{"compound": "a free-standing (111) film of 5 cation layers cut from cubic P-43m HfO2", "system": "with 2 H2O taken up on each face per 44 Å² cell", "method": "r2SCAN on r2SCAN+rVV10 geometries", "remark": "not checked against measurements; the film left that phase as it relaxed, and what it became depends on the search; sensitive to the arrangement of H", "absolute vacuum-level difference between the two surfaces [eV]": 1.16}
{"compound": "β-Si3N4(0001) (NH2: 6.0 nm⁻², NH: 6.0 nm⁻²)", "system": "band of the N-H stretch of weakly hydrogen-bonded NH bonded to two Si (one mode per cell) at the reacting site before the step N-H* + Hf(NEtMe)4 → N-Hf(NEtMe)3* + HNEtMe, 1.5 nm² cell", "method": "r2SCAN+rVV10", "remark": "not checked against measurements", "per-cell infrared absorption intensity for light polarized normal to the surface [km/mol]": 11}
{"compound": "amorphous InGaZnO4", "system": "O atom (bonded to 1 In, 1 Ga and 1 Zn; 3.92 Å from the defect) at an O vacancy holding one H (charge +1; as H on metal; the missing O was bonded to 2 Ga and 1 Zn; nearest metals Zn at 2.2 Å, Ga at 2.2 Å, Ga at 2.4 Å, Zn at 2.8 Å and Ga at 3.2 Å)", "method": "DFT-r2SCAN", "remark": "not checked against measurements; a learned potential made the glass; without the cell's charged background, about 0.2 eV higher per unit of positive charge; with the core hole its sign may differ", "initial-state chemical shift of the O 1s binding energy from its mean in the defect-free film [eV]": -0.16, "initial-state chemical shift of the O 1s XPS binding energy from the same atom's defect-free value [eV]": 0.22}
{"compound": "α-cristobalite SiO2(101) with 4.9 single silanols per nm²", "system": "surface O atom (bonded to H, and to Si of the adsorbate; accepting an H bond from O, donating an H bond to O; 0.9 Å above the adsorbate-free surface's top heavy atom) beside reacted SiF2 (turned into F2HOSi (with OH from the slab, on Si)), coverage 0.61 per nm²", "method": "r2SCAN+rVV10", "remark": "other products may be lower", "O-H bond distance [angstrom]": 0.98, "interatomic distance of the O-Si bond (substrate to adsorbate) [angstrom]": 1.62, "donated H-bond length (H···O) [angstrom]": 1.81, "H-bond distance as acceptor, measured to the H on the donor O [angstrom]": 1.89}
{"compound": "amorphous In-Ga oxide (In:Ga = 1:1)", "system": "O atom (neighbours Ga at 1.94 Å (which has 5 O), In at 2.10 Å (4 O), In at 2.24 Å (6 O), In at 2.27 Å (6 O); 3.38 Å from the defect) at an O vacancy (charge +1; the missing O was bonded to 1 In and 2 Ga; nearest metals Ga at 1.7 Å, In at 1.9 Å, Ga at 2.5 Å, Ga at 3.3 Å and In at 3.4 Å)", "method": "DFT-r2SCAN", "remark": "a learned potential made the glass; this form is never the stable one in HSE06", "s contribution to the local spin moment in the PAW sphere [electrons]": 0.003, "atomic p spin population (PAW sphere) [electrons]": 0.047}
{"compound": "reaction cyclo[C(CCH)CCHCHCHCH]* → cyclo[C(C)CCHCHCHCH]* + CH* on Mo(110) precovered with 10.7 O per nm²", "system": "1.12 nm² cell", "method": "rev-vdW-DF2", "remark": "this method missed its lab check on clean surfaces' barriers; the layer rearranges into a higher form than its reference, and a lower one may exist; the layer has a lower arrangement that the search missed; the barrier may be too high, as the path starts above the reactants' lowest state", "forward activation barrier from the adsorbed reactant [eV]": 1.40}
{"compound": "the gas-phase protolysis TaCl5 + HCOOH → Ta(HCOO)Cl4 + HCl", "method": "r2SCAN-D4//ωB97X-D3(BJ)", "remark": "the same calculation in ωB97M-V missed its lab check on transition metals' reaction enthalpies", "enthalpy change of the reaction at 298 K [kJ/mol]": -23.3}
{"compound": "HfCl4 adsorbed on chlorinated rutile TiO2(110), with 2.6 terminal Cl and 2.6 bridging Cl per nm²", "system": "coverage 0.87 per nm², intact", "method": "ωB97M-V//r2SCAN+rVV10", "remark": "not checked against measurements; depends on the slab's thickness", "adsorbate binding energy E_b (more negative = stronger binding) [eV]": -1.13}
{"compound": "layered hexagonal (held flat) AlN with Dy on 4.17% of the cation sites", "system": "stress-free, one quasi-random Al46Dy2N48 cell", "method": "DFT-PBEsol", "remark": "not checked against measurements", "E − E_wz [meV per formula unit]": 187.9}
{"compound": "Si", "space_group": "Fd-3m", "system": "cleavage through a sheet of P on Si sites in the (111) plane, 1.95 P per nm² or 1 per 4 primitive cells of the plane, neutral cell, cut between atomic planes 2.36 Å apart, with P in the crystal before cleaving", "method": "DFT-r2SCAN", "Bader charge on P [e]": -1.45, "nearest P–Si separation [angstrom]": 2.33, "dilation normal to the plane of the sheet [angstrom]": -0.08}
{"compound": "amorphous Ga-Zn oxide (Ga:Zn = 1:2)", "system": "O atom (bonded to 1 Ga and 2 Zn; 2.75 Å from the defect) at an O vacancy (charge 0; the missing O was bonded to 4 Zn; nearest metals Zn at 1.5 Å, Zn at 1.5 Å, Zn at 1.8 Å, Ga at 2.9 Å and Zn at 3.0 Å)", "method": "DFT-r2SCAN", "remark": "such values missed their lab check; a learned potential made the glass", "¹⁷O C_Q [MHz]": 4.89, "EFG asymmetry parameter η": 0.62}
{"compound": "La on Ru's site in a stack of amorphous HfO2 between Ru(0001) electrodes", "system": "1.0 Å from the electrode's outer plane at interface 1, at a site bonded to 1 Hf + 9 Ru, 10.5×10¹³ per cm²", "method": "DFT-HSE06", "remark": "one site in one model; the defect moves or rebonds away from this site; run without spin; only its sign was checked against measurements", "ΔSBH for electrons (positive = increase in effective work function) [eV]": -0.06}
{"compound": "one molybdenum atom on an unsupported 1H-WS2 monolayer with a pair of sulfur vacancies stacked directly above one another in the two faces", "system": "where it lands", "method": "r2SCAN+rVV10", "Bader charge on the Mo atom [e]": 0.52, "Hirshfeld atomic spin moment, Mo [μB]": 1.75, "total spin moment of the cell [μB]": 2, "minimum Mo–W separation [angstrom]": 2.60}
{"compound": "Si_i point defect near the SiO2-on-Si3N4 interface", "system": "6.6 Å into the amorphous Si3N4 from interface 2, bonded to 4 N at charge +4, bonded to 1 H + 2 N + 1 Si at charge -2", "method": "DFT-r2SCAN", "remark": "one site in one model; shallow levels aren't counted; includes a wider rearrangement of the stack; the defect moves or rebonds away from this site", "energetically favored charge state with the Fermi level at the top of the valence band of amorphous Si3N4 [e]": 4, "q at E_F = E_CBM of amorphous Si3N4 [e]": -2}
{"compound": "aqueous-phase conversion of [La(OH)2(H2O)6]⁺ to [La(OH)3(H2O)5] with release of H⁺", "method": "ωB97M-V/SMD//B3LYP-D4 with 12 explicit outer waters", "remark": "this method missed its lab check; the method's mean absolute error on like measurements is 1.6 log units", "acid dissociation exponent at 25 °C": 12.4, "standard molar Gibbs energy of reaction at 25 °C [kJ/mol]": 70.6}
{"compound": "CH3N(C)CHCN(CH)CH3* → CH3N(C)CHCN(C)CH3* + H* on Co(0001)", "method": "r2SCAN+rVV10//rev-vdW-DF2", "remark": "the same calculation in rev-vdW-DF2 missed its lab check", "forward activation barrier from the adsorbed reactant [eV]": 0.51}
{"compound": "ZrSi2-type hafnium digermanide", "system": "r2SCAN structure, axes c < a < b", "method": "PBEsol + Boltzmann transport with a constant mean free path", "remark": "the same calculation in r2SCAN missed its lab check; so anisotropic that a polycrystal's value can lie far from the mean", "ordinary low-field Hall coefficient R_H for B ∥ a at 295 K (negative for electrons) [×10⁻¹⁰ m³/C]": -23.7, "weak-field ordinary Hall coefficient at 295 K with the magnetic field along the b axis [×10⁻¹⁰ m³/C]": -5.73, "ordinary Hall resistivity per unit field ρ_H/B at 295 K for weak B along c (negative for electron-like conduction) [×10⁻¹⁰ m³/C]": -23.5, "ordinary R_H at 295 K (low-field limit, directional average, negative if electron-like) [×10⁻¹⁰ m³/C]": -17.7}
{"compound": "Cu2O(100) with 5.6 bridging OH per nm² (a model of copper's native oxide)", "system": "tetrakis(ethylmethylamido)hafnium adsorbed, 1.43 nm² cell", "method": "transition-state theory on optB88-vdW//r2SCAN+rVV10", "remark": "not checked against measurements", "activation energy of non-dissociative desorption at 250 °C (Arrhenius) [eV]": 1.44, "log10 of the rate constant for non-dissociative desorption in s⁻¹ at 150 °C": 4.6, "log10 of the rate constant for non-dissociative desorption in s⁻¹ at 250 °C": 7.9, "log10 of the rate constant for non-dissociative desorption in s⁻¹ at 350 °C": 10.1, "log10 of the rate constant for non-dissociative desorption in s⁻¹ at 450 °C": 11.7}
{"compound": "180° domain boundary on (31-40) in wurtzite InN", "system": "an IDB* with a kink every 3½ cells, whose step moves those kinks, at -2% biaxial strain across the polar axis", "method": "DFT-r2SCAN", "remark": "not checked against measurements; one structure has almost no gap", "domain-wall energy [mJ/m²]": 258.7, "energy barrier for domain-wall motion by one step, per unit area [mJ/m²]": 123.8}
{"compound": "amorphous oxide with a metal composition of In:Ga:Zn = 3:1:2", "system": "In atom (bonded to 5 O at 2.11 to 2.31 Å), defect-free, quenched sample 5", "method": "HSE06 on r2SCAN geometries", "remark": "such values missed their lab check, which had only other elements; a learned potential made the glass", "¹¹⁵In quadrupolar coupling constant C_Q [MHz]": -164}
{"compound": "amorphous Ga-Zn oxide (Ga:Zn = 1:1)", "system": "Ga atom (bonded to 4 O; 2.98 Å from the defect) at interstitial H (charge -1; as H on metal; nearest metals Ga at 1.6 Å, Zn at 2.4 Å, Ga at 3.0 Å, Ga at 3.2 Å and Zn at 3.3 Å)", "method": "DFT-r2SCAN", "remark": "such values missed their lab check; a learned potential made the glass; usually not the lowest form at this charge", "C_Q(⁷¹Ga) [MHz]": 20.7, "EFG asymmetry parameter η": 0.32}
{"compound": "4H-SiC", "space_group": "P63mc", "system": "Sc on Si's site next to Si on C's site, 4H polytype, charge 0, C3v symmetry", "method": "PBEsol at r2SCAN's lattice", "average distance between the defect Si atom and 3 neighboring Si atoms [angstrom]": 2.181}
{"compound": "the gas-phase dissociation Ga(SH)3⁻ → Ga(SH)2 + SH⁻", "method": "ωB97M-V//ωB97X-D3(BJ)", "remark": "not checked against measurements", "dissociation energy at 0 K [eV]": 2.22}
{"compound": "GaAl7N8", "space_group": "Cm", "system": "Mo on Ga's site, an ordered alloy, with the pure elements as reservoirs", "method": "DFT-HSE06", "remark": "a hybrid suits this metal reservoir poorly; not checked against measurements", "defect formation energy at the valence band maximum (q = -1) [eV]": 7.89, "defect formation energy at the valence band maximum (q = -2) [eV]": 12.94}